Within r2SCAN+rVV10, rhombohedral ordered SnBr1.5Cl1.5 [R3] is found to have a density of 4.14 g/cc, a decomposition energy ΔEd (compound minus competing phases) of 42 meV/atom and a cohesive energy (E_coh) of 2.86 eV/atom.
monoclinic Pr2CoScO6 [P2_1/c] was studied in DFT-r2SCAN, where its density equals 6.73 g/cc and its decomposition energy ΔEd (compound minus competing phases) equals -6 meV/atom.
Within r2SCAN+rVV10, ReTeS [F-43m] is found to have a density of 8.98 g/cc, a decomposition energy ΔEd (compound minus competing phases) of -30 meV/atom and a cohesive energy (E_coh) of 4.97 eV/atom.
Within r2SCAN+rVV10, hexagonal AcF3 [P6_3/mmc] is found to have a density of 7.88 g/cc, a decomposition energy ΔEd (compound minus competing phases) of 13 meV/atom and a cohesive energy (E_coh) of 6.24 eV/atom. Measurements on AcF3 (hexagonal, P-3c1) find a density of 7.88 g/cm³ (298 K).